- Y(OH)F2·H2O [Pnma, no. 62]: r2SCAN+rVV10 density 3.74 g/cm3, E_hull (compound itself excluded from the hull) 10 meV/atom, cohesive energy 4.89 eV atom⁻¹